Computed values

When LaIrIn5 (P4/mmm, no. 123) is calculated with optB88-vdW, the mean density of states in a window of roughly ±0.4 eV centred on EF is 0.374 states/eV per atom.
When neutral antisite tin on the platinum sublattice in LiCdPtSn (F-43m, no. 216) (32-atom supercell) is calculated with r2SCAN, the mean density of states in a window of roughly ±0.4 eV centred on EF is 0.244 states/eV per atom.
When a neutral interstitial boron atom in Co3NiSi8 (Cmmm, no. 65) (24-atom supercell) is calculated with PBEsol, the mean density of states in a window of roughly ±0.4 eV centred on EF is 0.205 states/eV per atom.
We ran r2SCAN+rVV10 on a neutral Si vacancy (next to 3 Co, 1 Ni and 6 Si) in TiCo2NiSi5 (Imm2) (36-atom cell) and found that its mean density of states in a window of roughly ±0.4 eV centred on EF is 0.393 states/eV per atom.
We ran LDA+SOC on a phosphorus-for-nitrogen substitution (site 2 of 2) in Ti2NbCN2 (Imm2, no. 44) (P doping level: 25%) and found that its mean density of states in a window of roughly ±0.4 eV centred on EF is 0.373 states/eV per atom.
We ran PBE on a neutral Ag vacancy (next to 8 Ag and 4 In) in Ag6InSn (P4/mmm) (32-atom cell) (remark: doubtful) and found that its mean density of states in a window of roughly ±0.4 eV centred on EF is 0.320 states/eV per atom.
When a (0001) slab of Zr3C2 (R-3c, no. 167) (film thickness 10.7 Å) is calculated with r2SCAN, the mean density of states in a window of roughly ±0.4 eV centred on EF is 0.710 states/eV per atom.
We ran LDA on ReMoWO9 (P3m1, no. 156) and found that its mean density of states in a window of roughly ±0.4 eV centred on EF is 0.135 states/eV per atom.
When NbMoCo4 (F-43m, no. 216) is calculated with PBE, the mean density of states in a window of roughly ±0.4 eV centred on EF is 1.645 states/eV per atom, the spin polarization P close to the Fermi level is -11.78 %, the maximum atom-resolved spin moment is 0.669 Bohr magnetons and the ΔE_mix vs. Fd-3m NbCo2 and Fd-3m MoCo2 is 9.819 meV/atom.
When Cr3Si-type Mo3Pt is calculated with PBE, the mean density of states in a window of roughly ±0.4 eV centred on EF is 0.926 states/eV per atom.
We ran r2SCAN on HfZrV2S8 (C2/m) and found that its mean density of states in a window of roughly ±0.4 eV centred on EF is 0.401 states/eV per atom, its spin polarization P close to the Fermi level is 85.21 % and its maximum atom-resolved spin moment is 1.223 Bohr magnetons.
We ran PBEsol on a platinum-for-nickel substitution in CoNiCu4 (R-3m, no. 166) (sublattice concentration 1/4) and found that its mean density of states in a window of roughly ±0.4 eV centred on EF is 1.050 states/eV per atom, its spin polarization P close to the Fermi level is -47.70 %, its total magnetic moment per cell is 6.404 Bohr magnetons and its maximum atom-resolved spin moment is 1.479 Bohr magnetons.